Calculated properties

tetragonal germanium oxide, pair made of a Ge vacancy defect and the H interstitial, charge -2, spin 1/2, about Cs symmetry, nucleus: Ge with 6 O at 1.78 to 1.95 Å, 3.37 Å from the atom with the most spin, mean of 2 alike by PBEsol on HSE06 geometries (remark: the isotropic part lacks core polarization) → a_iso(⁷³Ge) 2.06 MHz, b(⁷³Ge) (hyperfine tensor with A∥ = a + 2b) -0.04 MHz
CH3N(CH2)CH2CHN(CH2)CH3* → CH3NCH2CHN(CH2)CH3* + CH2* on Co/Si-terminated CoSi(100) by optB88-vdW//rev-vdW-DF2 (remark: the same calculation in rev-vdW-DF2 missed its lab check) → energy barrier for the surface reaction from the adsorbed initial state 1.07 eV
polar orthorhombic hafnium dioxide in Pca2_1, No. 29, pair made of a N-on-O substitution and the H interstitial, most stable geometry for each charge state by r2SCAN meta-GGA (remark: not checked against measurements) → lowest of the three principal elastic dipole components, charge +2, Fermi level pinned to the VBM (positive = lattice dilation) 4.8 eV, middle eigenvalue of the elastic dipole tensor, charge state +2, EF at the valence band maximum (positive for lattice expansion) 8.8 eV, maximum principal elastic dipole, charge +2, EF − E_VBM = 0 (positive for expansion) 15.0 eV
initially clean β-Si3N4(10-10) surface after adsorption of 2.3 HF molecules per nm², lateral cell area of 1.32 nm² by r2SCAN+rVV10 (remark: a rebuilt layer, which a real surface needn't reach; from a provisional projection) → mean ICOHP of the intact Si–N back bonds before modification, for surface Si bonded to 1 F of the added atoms -9.75 eV, ⟨ICOHP⟩ of intact Si–N backbonds, after modification, surface Si with 1 added F -8.34 eV
Si + Zn system (two neutral atoms in free space), lowest state found, head-on (180° c.m. scattering), c.m. energies by scalar-relativistic CCSD(T) (remark: not checked against measurements) → distance of closest approach at 1000 eV 0.4666 Å, distance of closest approach at 3000 eV 0.3116 Å
a-InGaZnO4, O atom (bonded to 1 In, 1 Ga and 2 Zn; 2.82 Å from the defect) at an O vacancy holding one H (charge +1; as H on metal; the missing O was bonded to 2 In, 1 Ga and 1 Zn; nearest metals Ga at 1.7 Å, In at 2.4 Å, Zn at 2.6 Å, In at 2.8 Å and Zn at 3.2 Å) by r2SCAN meta-GGA (remark: not checked against measurements; a learned potential made the glass; without the cell's charged background, about 0.2 eV higher per unit of positive charge; with the core hole its sign may differ) → initial-state O 1s core-level binding energy shift relative to the O average in the defect-free film 0.07 eV, ΔEB(O 1s, initial state) with respect to the same site in the defect-free cell 0.03 eV
the gas-phase dissociation Zr(OiPr)4 → Zr(OiPr)3 + OiPr by r2SCAN-D4//ωB97X-D3(BJ) (remark: not checked against measurements) → dissociation energy at 0 K 4.71 eV
cubic elemental silicon (Si) in Fd-3m, No. 227, Si primary knock-on atom (PKA), PKA coordinated by 4 Si, 144-atom supercell, 0 K, recoil direction [0.83 -0.98 -1], 5° from the direction to a bonded neighbor, impact parameter 0.2 Å with the Si atom 2.4 Å ahead by r2SCAN molecular dynamics → maximum PKA displacement at a recoil energy of 6.91 eV 0.75 Å, maximum PKA displacement at a recoil energy of 8.29 eV 0.80 Å, maximum PKA displacement at a recoil energy of 9.95 eV 0.85 Å, maximum PKA displacement at a recoil energy of 11.9 eV 0.91 Å, maximum PKA displacement at a recoil energy of 13.1 eV 0.94 Å, maximum PKA displacement at a recoil energy of 14.3 eV 0.97 Å
gaseous ZnPh2, name: diphenylzinc by B2GP-PLYP-D3(BJ)//ωB97X-D3(BJ) (remark: not checked against measurements; the ion is at best metastable) → adiabatic electron affinity -0.05 eV, vertical photodetachment energy of the anion 0.90 eV
Co(Me-amd) adsorbed on Al/Co-terminated CoAl(110), Me-amd: N,N'-dimethylacetamidinate by rev-vdW-DF2 → nearest-neighbor distance from adsorbate Co to surface Co 2.19 Å, nearest surface Al distance from adsorbate Co 2.41 Å, nearest surface Al distance from adsorbate N 2.04 Å, nearest surface Co distance from adsorbate N 2.14 Å, maximum C-N bond length within the adsorbate 1.48 Å, d_C–C of the adsorbed species 1.51 Å
gas-phase reaction Ru(dmpd)2 + Si(NH2)4 → Ru(NHSi(NH2)3)(dmpd) + Hdmpd, second reactant: a molecular model of an amino group; surface modeled: silicon nitride; Hdmpd: 2,4-dimethyl-1,3-pentadiene, dmpd: 2,4-dimethylpentadienyl by ωB97X-D3(BJ) → new H–C bond length in the second product 1.10 Å, Mayer bond order (MBO) of the newly formed H–C bond in the second product 0.96
dissociation of adsorbed Ta(CH3O)2(NH3) to adsorbed Ta(CH3O)(NH3) and CH3O on N-terminated ε-TaN(10-11) by harmonic transition-state theory on optB88-vdW//rev-vdW-DF2 (remark: the same calculation in rev-vdW-DF2 missed its lab check on barriers) → log10(kf/s⁻¹) at 200 °C 5.6, log10(kf/s⁻¹) at 300 °C 7.0, log10(kf/s⁻¹) at 400 °C 8.0, log10 of the reverse rate constant in s⁻¹ at 300 °C, per site at unit coverages 4.6
HfO2:Zr in the polar orthorhombic phase at 75% cation substitution, the dopants filling adjacent (010) cation planes in turn, zero stress, Zr24Hf8O64 supercell, lowest-energy unconstrained polarization switching path found for 32 formula units by DFT (PBEsol) (remark: not checked against measurements) → polarization switching barrier 47.5 meV per formula unit
reaction TiCpCl2* + AlH3Cl* → TiHCpCl2* + AlH2Cl* on Al-terminated Al3Ti(110) by r2SCAN+rVV10//rev-vdW-DF2 (remark: the same calculation in rev-vdW-DF2 missed its lab check; may include the slab's own magnetism; only an estimate, as no saddle converged) → Ea relative to separately adsorbed reactants 0.50 eV
anatase TiO2 with 1 Bi for Ti and 1 interstitial H in 8 formula units, lowest arrangement found, stress-free, space group P1, the ideal anatase cell's axes a ≤ b by PBEsol on r2SCAN+rVV10 geometries (remark: not checked against measurements) → ⟨Z*aa⟩ of O -2.89 e, ⟨Z*bb⟩ of O -3.10 e, average Born effective charge of O along the c axis -2.76 e, ⟨Z*aa⟩ of H 0.30 e, ⟨Z*bb⟩ of H 0.93 e, average Born effective charge of H along the c axis 0.38 e
S + Mo system (two neutral atoms in free space), vs. Ecm, classical scattering on the repulsive part of V(r), lowest state found by scalar-relativistic r2SCAN (remark: not checked against measurements) → momentum-transfer cross section at 100 eV 3.83 Å², momentum-transfer cross section at 300 eV 2.36 Å², momentum-transfer cross section at 1000 eV 1.18 Å², momentum-transfer cross section at 3000 eV 0.568 Å²